Task: estimate the DFT (r2SCAN) result for Sc₃Fe₂Ge₇ (Cmmm).
Answer: n(Sc 3d) per atom summed over filled states 1.9, Sc 3d-band center vs. EF (occupied states) -2.20 eV, n(Fe 3d) per atom summed over filled states 7.1, Fe 3d-band center vs. EF (occupied states) -2.04 eV, n(Ge 4s) per atom summed over filled states 1.4 and Ge 4s-band center vs. EF (occupied states) -8.87 eV

Q: What does DFT (r2SCAN) give for Ba₆Sr₂Cu₇CoO₂₄ (Pmm2)?
A: The n(Ba 5p) per atom summed over filled states is 5.9, the Ba 5p-band center vs. EF (occupied states) is -9.79 eV, the n(Cu 3d) per atom summed over filled states is 9.0, the Cu 3d-band center vs. EF (occupied states) is -3.25 eV, the n(Co 3d) per atom summed over filled states is 6.8 and the Co 3d-band center vs. EF (occupied states) is -4.54 eV.

Task: estimate the DFT (r2SCAN) result for CsCmMo₂O₈ (Pccm).
Answer: n(Mo 4d) per atom summed over filled states 3.4, Mo 4d-band center vs. VBM (occupied states) -4.23 eV, n(O 2p) per atom summed over filled states 4.7 and O 2p-band center vs. VBM (occupied states) -2.55 eV

Q: What does DFT (r2SCAN) give for ScZr₂Ga (P4/mmm)?
A: The n(Ga 4p) per atom summed over filled states is 2.6 and the Ga 4p-band center vs. EF (occupied states) is -2.25 eV.

Task: estimate the r2SCAN+rVV10 result for C₉H₁₅NO₇ (P2₁).
Answer: n(N 2p) per atom summed over filled states 3.9 and N 2p-band center vs. VBM (occupied states) -8.12 eV

Q: What does r2SCAN+rVV10 give for C₁₂H₁₀Br₂O₆ (P2₁/c)?
A: The n(Br 4p) per atom summed over filled states is 4.9 and the Br 4p-band center vs. VBM (occupied states) is -1.96 eV.

Q: What does DFT (r2SCAN) give for LaCo8Si5 (I4/mcm)?
A: The n(La 5d) per atom summed over filled states is 2.5, the La 5d-band center vs. EF (occupied states) is -3.17 eV, the n(La 4f) per atom summed over filled states is 0.2, the La 4f-band center vs. EF (occupied states) is -2.03 eV, the n(Co 3d) per atom summed over filled states is 7.9 and the Co 3d-band center vs. EF (occupied states) is -2.41 eV.

Q: What does r2SCAN+rVV10 give for CsLaI₄ (Cmc2₁)?
A: The n(Cs 5p) per atom summed over filled states is 6.0, the Cs 5p-band center vs. VBM (occupied states) is -7.18 eV, the n(La 5d) per atom summed over filled states is 1.8, the n(La 4f) per atom summed over filled states is 0.2, the La 4f-band center vs. VBM (occupied states) is -0.80 eV and the n(I 5p) per atom summed over filled states is 5.4.

Task: estimate the DFT (r2SCAN) result for Rb3Sr2BiO6 (C2/m).
Answer: n(O 2p) per atom summed over filled states 5.2 and O 2p-band center vs. VBM (occupied states) -0.90 eV

Task: estimate the DFT (r2SCAN) result for CaCdP2O7 (P-1).
Answer: n(Cd 4d) per atom summed over filled states 10, Cd 4d-band center vs. VBM (occupied states) -5.89 eV, n(P 3p) per atom summed over filled states 1.1, P 3p-band center vs. VBM (occupied states) -5.15 eV, n(O 2p) per atom summed over filled states 5.1 and O 2p-band center vs. VBM (occupied states) -2.80 eV

Q: What does r2SCAN+U+rVV10 give for TlV₂Cl₆ (C2/m)?
A: The n(Tl 6s) per atom summed over filled states is 2.0, the Tl 6s-band center vs. EF (occupied states) is -4.24 eV, the n(Tl 6p) per atom summed over filled states is 0.7, the n(V 3d) per atom summed over filled states is 3.5, the V 3d-band center vs. EF (occupied states) is -1.95 eV and the n(Cl 3p) per atom summed over filled states is 5.5.

Task: estimate the r2SCAN+rVV10 result for TlNpSnSe₃ (P2₁/m).
Answer: n(Tl 6s) per atom summed over filled states 1.9, Tl 6s-band center vs. VBM (occupied states) -5.61 eV, n(Tl 6p) per atom summed over filled states 0.9, n(Np 6d) per atom summed over filled states 1.9, n(Np 5f) per atom summed over filled states 4.2 and Np 5f-band center vs. VBM (occupied states) -0.71 eV